Computed values

Compound; Space group; System; Theory; Remark; Result
five-coordinate site of α-AlF3(01-12); -; reaction Al* + 3 F* + 3 HBr(g) → Al vacancy + AlBr3(g) + 3 HF(g) at a top Al atom (originally bonded to 5 F), 1.92 nm² surface cell; ωB97M-V//r²SCAN+rVV10; r2SCAN+rVV10 missed its lab check on which materials etch; overall reaction energy per atom removed 6.12 eV
the gas-phase reaction TiCl3(OPh) → TiCl3 + OPh; -; -; a collision-limit estimate on ωB97M-V//PBE0-D3(BJ); "not checked against measurements; unsure, as CCSD(T) disagrees"; "log10 of an upper bound on the high-pressure rate constant in s⁻¹ (200 °C) -13.9; log10 of an upper bound on the high-pressure rate constant in s⁻¹ (300 °C) -8.2; log10 of an upper bound on the high-pressure rate constant in s⁻¹ (400 °C) -4.2"
the aqueous cleavage of the Si-N bond of Si(NH2)3-NHSiH3 (a cluster model of silicon nitride) by H3PO4; -; 3 further explicit waters, etchant at 1 mol/L, associative path; ωB97M-V/SMD//B3LYP-D4; "this method missed its lab check; probably overstates the barrier, as another protonated group would leave first; ωB97M-V's Si-N barriers are far below those from measured etch rates"; "Gibbs energy barrier at 25 °C (largest rise from the reactants or any minimum reached first) 57.0 kJ/mol; log10 of the Eyring rate per bond in s⁻¹ (25 °C, 1 mol/L of etchant) 2.8"
cubic BN (boron nitride); F-43m; 90° Shockley partial dislocation, slip vector 1/6⟨112⟩ on (111), dislocation line ∥ ⟨110⟩, minimum-energy core of those found, 12 Å between the two cores of the dipole; r2SCAN; not checked against measurements; "shortest B-N bond (at the N core) 1.48 Å; longest B-N bond (at the N core) 1.69 Å"
a 6-atom Ti cluster on monolayer WSe2; -; lowest form found, unreacted with the surface; r²SCAN+rVV10; "this method missed its lab check; rests on an intact structure that is metastable against reacting with the surface; the program warned about an electronic state"; "binding energy per atom against isolated adatoms (positive if bound) 1.43 eV; energy to detach one atom as an isolated adatom 1.97 eV; energy per atom relative to the bulk metal 1.90 eV; binding energy per atom against free atoms (positive if bound) 2.97 eV; energy to split into adsorbed clusters of 4 and 2 atoms 2.85 eV; energy to split into adsorbed clusters of 3 and 3 atoms 1.94 eV"
InGaZnO4 (amorphous, low density, 5.53 g/cm³); -; "Ga atom (bonded to 5 O; 3.71 Å from the defect) at an O vacancy (charge +2; the missing O was bonded to 1 Ga and 3 Zn; nearest metals Ga at 2.3 Å, Zn at 2.6 Å, Zn at 3.1 Å, Zn at 3.5 Å and Ga at 3.6 Å)"; r2SCAN; "not checked against measurements; a learned potential made the glass; without the cell's charged background, about 0.2 eV higher per unit of positive charge; with the core hole its sign may differ"; "initial-state Ga 1s binding-energy shift (relative to its element's mean in the defect-free film) -0.57 eV; initial-state Ga 1s binding-energy shift (relative to the same atom without the defect) -0.22 eV"
gas-phase dissociative electron attachment e⁻ + AlMe(OMe) → AlMe + OCH3⁻; -; -; ωB97M-V//ωB97X-D3(BJ); not checked against measurements; thermochemical threshold energy at 0 K 1.73 eV
the reaction cyclo[CCCH2CHCHCHCH2CH]* → cyclo[CCCH2CHCHCCH2CH]* + H* on Rh(111); -; -; RPBE//rev-vdW-DF2; -; activation barrier from the adsorbed reactant 0.79 eV
ceria (CeO2); Fm-3m; interstitial N atom; r²SCAN with HSE06 band edges; "a lower state may be missing; a charge may not be stable; a further charge may be stable; the carriers may be the host's own"; lowest stable charge -3 e
the reaction RuF2* + H* → RuF* + HF* on Ru/Si-terminated CsCl-type RuSi(110); -; -; harmonic transition-state theory on rev-vdW-DF2; this method missed its lab check on barriers; "log10 of the forward rate constant in s⁻¹ (200 °C, per site at unit coverages) 6.0; log10 of the forward rate constant in s⁻¹ (300 °C, per site at unit coverages) 7.3; log10 of the forward rate constant in s⁻¹ (400 °C, per site at unit coverages) 8.1; log10 of the backward rate constant in s⁻¹ (300 °C, per site at unit coverages) 6.0"
free-standing (101) slab of tetragonal (P42/nmc) Hf0.5Zr0.5O2 with 5 cation layers; -; indices for lattice parameters 3.6, 3.6 and 5.2 Å, cation planes alternately Hf and Zr, ε_biaxial = -1.5%, pristine surfaces; one-shot HSE06 on r²SCAN+rVV10 orbitals and geometries; "this method missed its lab check; the k-mesh can miss a band edge"; "ionisation energy (from the bulk band edge, polarization's positive face) 8.38 eV; ionisation energy (from the bulk band edge, polarization's negative face) 8.45 eV"
an O vacancy in amorphous In-Ga-Zn oxide (In:Ga:Zn = 2:1:1); -; 171-atom sample no. 3; r2SCAN; "a learned potential made the glass; not checked against measurements"; long-range migration barrier from the deepest site (charge +2) 1.28 eV
aqueous cleavage of the Si-N bond of Si(NH2)2F-NHSiH3 (a cluster model of silicon nitride) by HO2⁻ (keeping its O-O bond); -; with 3 extra explicit water molecules and 1 M etchant, via an associative route; PBE0-D3(BJ)/SMD//B3LYP-D4; "this method missed its lab check; probably overstates the barrier, as another protonated group would leave first; ωB97M-V's Si-N barriers are far below those from measured etch rates"; "Gibbs energy barrier at 25 °C (largest rise from the reactants or any minimum reached first, even off the path) 44.8 kJ/mol; log10 of the Eyring rate per bond in s⁻¹ (25 °C, 1 mol/L of etchant) 5.0"
CrB-type yttrium monosilicide; -; grain-boundary-free, perfectly rough surfaces (p = 0), orientationally averaged; r²SCAN + a Boltzmann size-effect model; "not checked against measurements; its bulk resistivity comes from a calculation that missed its lab check"; "thin-film resistivity at 295 K (5 nm thick) 78.6 μΩ cm; thin-film resistivity at 295 K (10 nm thick) 60.0 μΩ cm; thin-film resistivity at 295 K (20 nm thick) 50.3 μΩ cm; thin-film resistivity at 295 K (50 nm thick) 44.7 μΩ cm"
zinc blende indium phosphide; -; Ag replacing In, q = -2, n_def = 1 × 10²⁰ cm⁻³, no scattering by free carriers; PBEsol (partly with r²SCAN force constants) + T-matrix and Boltzmann transport; "the same calculation in r2SCAN missed its lab check on dopants that give free carriers; the defect's scattering is probably a little low; the change in the bonds probably reaches beyond the atoms calculated"; "reduction of the lattice thermal conductivity at 300 K 46 %; added thermal resistivity at 300 K 17 m K/kW"
pristine Cu(100); -; ordered monolayer of the phosphonic acid C6H7O3P (R-PO(OH)2 → RPO3H* + ½ H2, R = phenyl); optB88-vdW on rev-vdW-DF2 geometries; "not checked against measurements; a small difference, which magnifies errors; at one density or more, a proton has passed between the heads, so the equation gives their average form"; reaction energy per added molecule (on going from 4.51 to 5.26 per nm², negative if favourable) -0.3 eV